Computed values

When Mn8Ge in I4/mmm ((001) plane strained biaxially by +1.6%) is calculated with r²SCAN, the volume is 10.9 Å³/atom.
We ran PBEsol on BiAg3O4 in Amm2 and found that its ρ_calc is 8.323 g/cm3, its mean nearest-neighbour distance is 2.158 Å, its a-axis length is 4.155 Å, its cell length b is 7.141 Å and its cell length c is 8.023 Å.
When Hg2CdMgTe4 in Pmm2 is calculated with PBEsol, the ΔE_f is -0.36 eV/atom.
When CmCl3 in P63/m is calculated with r2SCANh, the net spin moment is 1.75 μB/atom.
When Ir2TaYSb2 in Pmn21 is calculated with PET-MAD-S 1.6 (machine-learned potential), the ΔE_f is -0.84 eV/atom.
When Al2InAs2Sb in Cm (lattice fixed to that of InAl2P2Sb) is calculated with PET-OMAD-S (machine-learned potential), the incompressibility is 79 GPa.
We ran HISS on CoPtNi2Si4 in Amm2 (Amm2 order with 50% unlike pairs) and found that its calculated E_g is 0.00 eV.
We ran r²SCAN on Cu11Ir in P-62m and found that its D(E) averaged from about 0.4 eV below to about 0.4 eV above E_F is 0.402 states/eV per atom.
When VTaMgO6 in Cm is calculated with r²SCAN (remark: doubtful), the reciprocal of the direction-averaged inverse hole effective mass is 2.105 mₑ.
We ran PET-OMAD-S (machine-learned potential) on Sc2Ni2S7 in Fd-3m and found that its Voigt–Reuss–Hill shear modulus is 32.62 GPa, its E_VRH is 88.80 GPa, its single-crystal elastic constant C11 is 144.0 GPa, its single-crystal elastic constant C12 is 87.80 GPa, its single-crystal elastic constant C44 is 36.05 GPa and its ν_VRH is 0.361.
We ran PBEsol on CuRu4Ta3 in Pmmm (uniaxially strained by -2% along [001]) and found that its D(E) averaged from about 0.2 eV below to about 0.2 eV above E_F is 0.367 states/eV per atom, its E(ε) − E(0) is 3.714 meV per atom and its uniaxial tensile stress (negative in compression) is -4.118 GPa.
We ran PBEsol on GaCuDy2 in P4/mmm (uniaxially strained by -1.5% along [001]) (remark: not the ground state) and found that its net spin moment is 2.35 μB/atom.